hexagonal Sn2Pt4Sc3 in #189
functional: DFT-r2SCAN
computed band gap: 0.00 eV

tetragonal GaIrLa in #129
functional: DFT-PBE
computed band gap: 0.00 eV

cubic Cs3AsO4 (cesium arsenate) in #217
functional: DFT-r2SCAN
computed band gap: 4.09 eV

tetragonal ZrNaSbO in #129
functional: DFT-HSE06
computed band gap: 0.42 eV

monoclinic SiPN3 in #9
functional: DFT-HSE06
computed band gap: 5.75 eV

orthorhombic PbSr in #63
functional: DFT-r2SCAN
computed band gap: 0.00 eV

CsBaPtAu in F-43m
functional: r2SCANh
computed band gap: 0.29 eV

hexagonal Be2La2I in #194
functional: DFT-PBE
computed band gap: 0.00 eV